Compound, Space group, Case, Functional, Result
hexagonal BGaN2, P-6m2, -, rev-vdW-DF2, lowest optical phonon at the zone centre (negative if imaginary) -189.6 cm⁻¹
monoclinic Fe9NiPdPt, Pm, -, MS2, magnetic moment 2.2 μB/atom
orthorhombic ordered W0.75Mo0.25O3, Pmm2, "under uniaxial strain of +3% in the [001] direction, other dimensions fixed", PBEsol, "energy relative to the unstrained cell 5.589 meV/atom; uniaxial stress, positive in tension 4.154 GPa"
orthorhombic CGe4Si5, Imm2, (001) in-plane biaxial strain of +1.5%, r2SCAN+rVV10, volume 19 Å³/atom